Simulation summary

r2SCAN predicts that Ca6Al7O16 (C12A7 electride) (space group I-43d) has a minimum Al–O interatomic distance of 1.73 angstrom and a minimum Ca–O interatomic distance of 2.37 angstrom. r2SCAN+U predicts that Ni2V2O7 (nickel pyrovanadate) (space group C2/m) has a minimum V–O interatomic distance of 1.70 angstrom and a minimum Ni–O interatomic distance of 2.05 angstrom. r2SCAN+rVV10 predicts that TaCl4 (tantalum tetrachloride) (space group C2/m) has a minimum Ta–Cl interatomic distance of 2.30 angstrom. r2SCAN gives Ca3N6W2 (space group I4/mmm) a minimum W–N interatomic distance of 1.81 angstrom and a minimum Ca–N interatomic distance of 2.40 angstrom. r2SCAN predicts that GeO6SrTe (space group P-31c) has a minimum Ge–O interatomic distance of 1.90 angstrom, a minimum Te–O interatomic distance of 1.93 angstrom and a minimum Sr–O interatomic distance of 2.54 angstrom. r2SCAN+rVV10 predicts that CdI2-type silicon disulfide (space group P-3m1) has a minimum Si–S interatomic distance of 2.31 angstrom. r2SCAN+rVV10 gives ordered Sr0.5Ca0.5S (space group R-3m) a minimum Ca–S interatomic distance of 2.87 angstrom and a minimum Sr–S interatomic distance of 2.98 angstrom. r2SCAN predicts that BiScO3 (bismuth scandate) (space group R3c) has a minimum Sc–O interatomic distance of 2.05 angstrom and a minimum Bi–O interatomic distance of 2.26 angstrom. r2SCAN predicts that C3Cr2V2 (space group C2/m) has a minimum Cr–C interatomic distance of 1.96 angstrom and a minimum V–C interatomic distance of 1.99 angstrom. r2SCAN+U gives BaTi2(P2O7)2 (space group C2/c) a minimum P–O interatomic distance of 1.51 angstrom, a minimum Ti–O interatomic distance of 1.98 angstrom and a minimum Ba–O interatomic distance of 2.82 angstrom. r2SCAN predicts that BaZnO2 (barium zincate) (space group Pnma) has a minimum Zn–O interatomic distance of 1.87 angstrom and a minimum Ba–O interatomic distance of 2.67 angstrom. r2SCAN predicts that Ga2In6O8Pd (space group Fm-3m) has a minimum Ga–O interatomic distance of 1.89 angstrom, a minimum In–O interatomic distance of 2.27 angstrom and a minimum Pd–In interatomic distance of 2.53 angstrom. r2SCAN+rVV10 predicts that ordered BaTe0.2S0.8 (space group C2/m) has a minimum Ba–S interatomic distance of 3.17 angstrom and a minimum Ba–Te interatomic distance of 3.37 angstrom. r2SCAN gives spinel CuRh2S4 a minimum Cu–S interatomic distance of 2.27 angstrom and a minimum Rh–S interatomic distance of 2.37 angstrom. r2SCAN gives Mg2Nb2O7 (space group P-1) a minimum Nb–O interatomic distance of 1.83 angstrom and a minimum Mg–O interatomic distance of 1.97 angstrom. r2SCAN+U predicts that NiO4PtZn (space group Imma) has a minimum Zn–O interatomic distance of 1.94 angstrom, a minimum Pt–O interatomic distance of 2.02 angstrom and a minimum Ni–O interatomic distance of 2.04 angstrom.